Calculated properties

- CoRu<sub>2</sub>S<sub>4</sub> (R3m, rhombohedral): DFT (r2SCAN) modulus of rigidity (G) 55 GPa, modulus of elasticity 141 GPa
- Pd<sub>25</sub>Ge<sub>9</sub> (P-3, trigonal): r2SCAN+rVV10 modulus of rigidity (G) 40 GPa, modulus of elasticity 111 GPa
- Cs4Sn2Te7 (C2/c): r2SCAN+rVV10 modulus of rigidity (G) 6 GPa, modulus of elasticity 16 GPa
- Y<sub>4</sub>PtIn (F-43m, cubic): DFT (r2SCAN) modulus of rigidity (G) 29 GPa, modulus of elasticity 76 GPa
- Ba<sub>3</sub>Sn<sub>2</sub> (I4/mmm, tetragonal): r2SCAN+rVV10 modulus of rigidity (G) 11 GPa, modulus of elasticity 27 GPa
- Ca<sub>2</sub>YAu<sub>3</sub> (Cmcm, orthorhombic): r2SCAN+rVV10 modulus of rigidity (G) 25 GPa, modulus of elasticity 66 GPa
- MnCo7 (I4/mmm): DFT (r2SCAN) modulus of rigidity (G) 108 GPa, modulus of elasticity 272 GPa
- Cd<sub>5</sub>OS<sub>4</sub> (I-4, tetragonal): r2SCAN+rVV10 modulus of rigidity (G) 16 GPa, modulus of elasticity 44 GPa
- Sr<sub>3</sub>Ta<sub>4</sub>O<sub>12</sub> (Im-3, cubic): DFT (r2SCAN) modulus of rigidity (G) 112 GPa, modulus of elasticity 281 GPa
- InN (F-43m): DFT (r2SCAN) modulus of rigidity (G) 55 GPa, modulus of elasticity 145 GPa
- TmCuTe<sub>2</sub> (P3m1, trigonal): DFT (r2SCAN) modulus of rigidity (G) 27 GPa, modulus of elasticity 69 GPa
- Ca<sub>2</sub>Cu<sub>3</sub>Ga<sub>6</sub> (R-3c, rhombohedral): DFT (r2SCAN) modulus of rigidity (G) 35 GPa, modulus of elasticity 90 GPa
- SrCaSi4 (I-4m2): DFT (r2SCAN) modulus of rigidity (G) 43 GPa, modulus of elasticity 105 GPa
- Ca<sub>2</sub>CuFeO<sub>3</sub>Se (P4/nmm, tetragonal): DFT (r2SCAN) modulus of rigidity (G) 51 GPa, modulus of elasticity 132 GPa
- Y3RuAl3Si2 (P-62m): DFT (r2SCAN) modulus of rigidity (G) 74 GPa, modulus of elasticity 178 GPa
- FeCo<sub>3</sub>Al<sub>2</sub> (P-3m1, trigonal): r2SCAN+rVV10 modulus of rigidity (G) 120 GPa, modulus of elasticity 300 GPa
- BaCdGa<sub>3</sub> (I-4m2, tetragonal): DFT (r2SCAN) modulus of rigidity (G) 31 GPa, modulus of elasticity 77 GPa
- Sc<sub>7</sub>Ge<sub>2</sub>Te<sub>2</sub> (Imm2, orthorhombic): DFT (r2SCAN) modulus of rigidity (G) 42 GPa, modulus of elasticity 107 GPa
- Sc<sub>6</sub>O (P-31m, trigonal): DFT (r2SCAN) modulus of rigidity (G) 45 GPa, modulus of elasticity 112 GPa
- BaCu2S2 (I4/mmm): DFT (r2SCAN) modulus of rigidity (G) 32 GPa, modulus of elasticity 84 GPa
- Cd<sub>3</sub>ZnS<sub>4</sub> (I-42m, tetragonal): DFT (r2SCAN) modulus of rigidity (G) 21 GPa, modulus of elasticity 56 GPa
- SrRh<sub>2</sub>P<sub>2</sub> (I4/mmm, tetragonal): DFT-PBEsol modulus of rigidity (G) 44 GPa, modulus of elasticity 114 GPa
- CuHg<sub>2</sub>AlTe<sub>4</sub> (I-42m, tetragonal): r2SCAN+rVV10 modulus of rigidity (G) 18 GPa, modulus of elasticity 49 GPa
- Mg<sub>3</sub>Pd<sub>4</sub>Bi (Im-3m, cubic): r2SCAN+rVV10 modulus of rigidity (G) 32 GPa, modulus of elasticity 86 GPa